First-principles data

r2SCAN+D3(BJ)-ATM predicts that BaRh$_{2}$In [P6$_{3}$/mmc, #194] has a volume per atom of 25.6 Å^3/atom.

r2SCAN gives a (10$\bar{1}$0)-oriented surface of MgHfSn$_{2}$ [R$\bar{3}$m, #166] (3.8 Å thin film) an E$_{surf}$ of 0.89 J/m².

r2SCAN gives Li replacing Ca ($\mathrm{Li_{Ca}}$) in CaV$_{2}$O$_{5}$ [P2$_{1}$/m, #11] (1/4 substitution) (remark: doubtful) a net μ$_{spin}$ per cell of 0.005 μ_B and a maximum site-projected spin moment of 0.763 μ_B.

HSE06 predicts that a neutral Mg self-interstitial ($\mathrm{Mg_{i}}$) in Mg$_{3}$Cd$_{3}$S$_{4}$Te$_{2}$ [Cm, #8] (simulation box of 36 atoms) (remark: doubtful: a label or description may not fit the structure that was computed) has a theoretical maximum gap around the Fermi energy of 0.757 eV and a theoretical HOMO-LUMO gap of 0.000 eV.

HSE12 gives a (010)-oriented surface of pyrite PdSe$_{2}$ (6.0 Å thin film) (remark: doubtful: it includes the strain energy of another functional's geometry) an E$_{surf}$ of -0.18 J/m².

HSE06 predicts that the (110) surface of Ti2Ni2GeSi [Pmc21] (9.7 Å film) (remark: doubtful: it includes the strain energy of another functional's geometry) has an E$_{surf}$ of 2.83 J/m².

HSE06 gives a (010)-oriented surface of Hg$_{3}$SeTe$_{2}$ [Imm2, #44] (13.6 Å thin film) an ionization energy of 5.33 eV.

vdW-DF3-opt2 predicts that a (100) film of CaPt$_{2}$Ga$_{2}$ (thickness ≈ 8 Å, indices referred to the ordered cell, Ba substituted for the outermost Ca) has a D(E) averaged from about 0.2 eV below to about 0.2 eV above E$_{F}$ of 0.494 states/eV per atom.

PBEsol predicts that a (110)-oriented surface of CrAl$_{4}$ [I4/m, #87] (9.1 Å thin film) has an avg. NN distance r$_{NN}$ of 2.612 Å, a distance between the top and bottom atomic planes of the slab of 7.945 Å and a minimum interatomic distance of 2.593 Å.

r2SCAN+D3(BJ) predicts that Hf replacing Ti ($\mathrm{Hf_{Ti}}$) in Ti$_{2}$PS$_{2}$ [R$\bar{3}$m, #166] (1/14 substitution) has a D(E) averaged from about 0.4 eV below to about 0.4 eV above E$_{F}$ of 0.417 states/eV per atom.

SCAN+rVV10 predicts that BiInSb$_{2}$Se$_{6}$ [Cm, #8] has an average electron effective mass of 0.23 m₀.

r2SCAN gives CdZn$_{3}$Te$_{4}$ [P1, #1] a unit-cell parameter a of 4.392 Å, a b of 7.623 Å and a unit-cell parameter c of 7.636 Å.

BEEF-vdW predicts that Mn substituting for Ge in In2Ge2O7 [Fd-3m] (1 in 8) has a net μ$_{spin}$ per cell of 3 μ_B and a maximum site-projected spin moment of 2.762 μ_B.

TM gives Ti replacing Bi ($\mathrm{Ti_{Bi}}$) in eulytite (Bi$_{4}$Si$_{3}$O$_{12}$) (1/8 substitution) a theoretical HOMO-LUMO gap of 0.925 eV.

PBEsol predicts that a neutral O vacancy (site 2 of 6) in Ta2NbVO10 [Amm2] (28-atom cell, from the pure elements) has an energy of formation of 4.45 eV.

vdW-DF-C09 predicts that a (110)-oriented surface of CaYAuAg [F$\bar{4}$3m, #216] (5.0 Å thin film) (remark: doubtful: it includes the strain energy of another functional's geometry) has an E$_{surf}$ of 1.12 J/m².

PBEsol+D3 predicts that Cd$_{3}$HgSeS$_{3}$ [Amm2, #38] (remark: doubtful: it includes the strain energy of another functional's geometry) has an enthalpy of formation of -0.53 eV/atom.

DD-r2SCANH gives Te replacing Se ($\mathrm{Te_{Se}}$) (site 3 of 3) in Sr$_{4}$SSe$_{3}$ [P2/c, #13] (1/12 substitution) a theoretical maximum gap around the Fermi energy of 3.807 eV and a theoretical HOMO-LUMO gap of 3.807 eV.

PBEsol gives the (110) surface of rutile VO2 [P42/mnm] (12.8 Å film) a total magnetic moment per atom of 0.33 μB/atom.

r2SCAN gives Hg replacing Ag ($\mathrm{Hg_{Ag}}$) (site 1 of 2) in Ag$_{3}$BiSe$_{4}$ [I$\bar{4}$2m, #121] (1/12 substitution) a D(E) averaged from about 0.4 eV below to about 0.4 eV above E$_{F}$ of 0.522 states/eV per atom.

HSE06 gives Ta replacing Nb ($\mathrm{Ta_{Nb}}$) in Nb$_{2}$Pd$_{9}$Bi [P4/mmm, #123] (1/4 substitution) a ΔE$_{sub}$ of -0.30 eV.

r2SCAN gives a (100)-oriented surface of CaAg$_{2}$Zn$_{2}$ [I4/mmm, #139] (4.1 Å thin film) an E$_{surf}$ of 0.83 J/m².

PBEsol gives a neutral Si vacancy (4-fold site) in La2Ni4GeSi3 [P-4m2] (30-atom cell) a D(E) averaged from about 0.4 eV below to about 0.4 eV above E$_{F}$ of 0.703 states/eV per atom.

HISS predicts that a neutral N monovacancy ($\mathrm{V_{N}}$) in HfZr$_{2}$N [Immm, #71] (simulation box of 36 atoms) has a D(E) averaged from about 0.4 eV below to about 0.4 eV above E$_{F}$ of 0.418 states/eV per atom.